Within PET-OMAD-S (machine-learned potential), orthorhombic RuTi3 in Immm is found to have a bulk modulus K of 140 GPa.
orthorhombic CuCo3 in Pmmn was studied in DFT-PBEsol, where its bulk modulus K equals 221 GPa.